Simulation summary

splitting of adsorbed SiH2Cl2 into adsorbed SiHCl2 and one hydrogen adatom on the silicon-terminated (210) face of HfSi (axis lengths b < c < a) by RPBE//rev-vdW-DF2 (remark: it probably has a faster way to split) → transition-state energy relative to the adsorbed reactant 0.23 eV, ETS − E(gas-phase reactant) -0.42 eV
wurtzite aluminium nitride in P63mc, Ge_N center, charge +2, spin 3/2, about C3v symmetry, nucleus: N with 4 Al at 1.84 to 1.90 Å, 3.37 Å from the atom with the most spin, mean of 3 alike by HSE06 → ¹⁴N HFC principal value Aii (lowest in magnitude) 1.52 MHz, principal component of A(¹⁴N) with the second-largest magnitude 1.53 MHz, largest-magnitude principal value of the ¹⁴N hyperfine tensor 4.25 MHz, core-polarization contribution to the ¹⁴N isotropic hyperfine coupling constant -0.79 MHz